First-principles data

HgZnSe₂ (space group P4̄m2), Pm ordering, 67% unlike pairs by r2SCAN → energy relative to the R3m ordering -16.25 meV atom⁻¹
SrLaAsSe (space group P21/m) by HSE06 → energy relative to the R3m ordering 0.493 meV atom⁻¹
TaTiNbW₄Cr (space group R3̄m), R3̄m ordering, 0% unlike pairs by LDA (remark: doubtful: it includes the strain energy of another functional's geometry) → energy relative to the R3m ordering 1.441 meV atom⁻¹
RaSrSTe (space group P2/m), Pm order with 67% unlike pairs by r2SCAN → energy relative to the R3m ordering 40.56 meV atom⁻¹
Mo₃WSe₈ (space group Pm) by r2SCAN+D3(BJ) → energy relative to the R3m ordering 0.540 meV atom⁻¹
Ga₃AlN₃P (space group Imm2), Cm ordering, 42% unlike pairs by HSE12 (remark: doubtful: it includes the strain energy of another functional's geometry) → energy relative to the R3m ordering 25.36 meV atom⁻¹
Cs₅AuAsP (space group R3̄m), R3̄m ordering, 0% unlike pairs by PBEsol → energy relative to the R3m ordering 0.916 meV atom⁻¹
Rb₄BeAsP (space group P1) by HSE06 → energy relative to the R3m ordering 0.268 meV atom⁻¹
Rb3NbSe3Te (space group Cm), Cm order with 53% unlike pairs by r2SCAN → energy relative to the R3m ordering -0.001 meV atom⁻¹
Ti2Ta2Ru2Co3Ni3 (space group Cm) by MACE-MPA-0 (machine-learned potential) (remark: doubtful: the cells may differ in a second way, such as a distortion that only some of them made, so their differences needn't come from the stated change) → energy relative to the R3m ordering 5.342 meV atom⁻¹
Ag₃NbSeTe₃ (space group Ima2), Cm ordering, 42% unlike pairs by HSE06 → energy relative to the R3m ordering 2.984 meV atom⁻¹
AgInSe₂ (space group R3m), Pm ordering, 50% unlike pairs by RPA@r2SCAN (remark: doubtful: it includes the strain energy of another functional's geometry) → energy relative to the R3m ordering -0.218 meV atom⁻¹
Ca₃Ni₇SiGe (space group R3̄m), R3̄m ordering, 0% unlike pairs by HISS (remark: doubtful: it includes the strain energy of another functional's geometry) → energy relative to the R3m ordering -3.585 meV atom⁻¹
Pb7Se3Te4 (space group R-3m), R-3m order with 29% unlike pairs by MACE-MPA-0 (machine-learned potential) → energy relative to the R3m ordering 0.502 meV atom⁻¹
Rb3TaSeTe3 (space group Cmc21), Cm order with 40% unlike pairs by HSE06 (remark: doubtful: the cells may differ in a second way, such as a distortion that only some of them made, so their differences needn't come from the stated change) → energy relative to the R3m ordering 0.366 meV atom⁻¹